Simulation summary

crystal & symmetry & method & mean atomic volume [Å3/atom] \\
\hline
triclinic C12H13CdI2N5 & #2 & r2SCAN+rVV10 & 12.3 \\